DFT results

[r²SCAN+rVV10] zinc-blende ZnTe(110) on tetragonal BaHI(001): work of separation = 0.141 J/m², shortest distance across = 3.75 Å, interface dipole = -0.0415 eV
[r²SCAN+rVV10] tetragonal ZrO2(001) on rhombohedral BaGeF6(10-10): work of separation = 0.391 J/m², shortest distance across = 2.26 Å, interface dipole = 0.904 eV
[r²SCAN+rVV10] Fm-3m Al(111) on P63/mmc CuS(0001): work of separation = 1.46 J/m², shortest distance across = 2.41 Å
[r²SCAN+rVV10] fcc Al(111) on cubic Xe(111) (remark: this method failed a lab check: work of separation): work of separation = 0.175 J/m²
[r²SCAN+rVV10] AlB2-type YSi2(10-10) on tetragonal AgGaS2(110), fit 3 (remark: this method failed a lab check: work of separation): work of separation = 0.866 J/m²
[r²SCAN+rVV10] tetragonal MoO2(101) on tetragonal TiAlN2(001) [rock salt (100)]: work of separation = 3.29 J/m², shortest distance across = 1.89 Å
[r²SCAN+rVV10] R-3m Sb(0001) on Pm-3m YPd3(111): work of separation = 1.64 J/m², shortest distance across = 2.57 Å, contact potential = 0.214 eV
[r²SCAN+rVV10] Fm-3m Au(100) on Fm-3m LaP(100) (remark: this method failed a lab check: work of separation): work of separation = 1.76 J/m²
[r²SCAN+rVV10] cubic RuGe(110) on cubic antiperovskite Ca3PN(110): work of separation = 1.87 J/m², shortest distance across = 1.95 Å, interface dipole = 3.69 eV
[r²SCAN+rVV10] F-43m AlP(110) on F-43m GaN(110): work of separation = 1.99 J/m², shortest distance across = 1.78 Å, interface dipole = 0.351 eV
[r²SCAN+rVV10] rock-salt MgO(100) on rhombohedral KYS2(10-14): work of separation = 0.349 J/m², shortest distance across = 2.85 Å, interface dipole = 0.325 eV
[r²SCAN+rVV10] cubic LaPd3(100) on rhombohedral AlF3(11-20) (remark: this method failed a lab check: work of separation): work of separation = 0.868 J/m²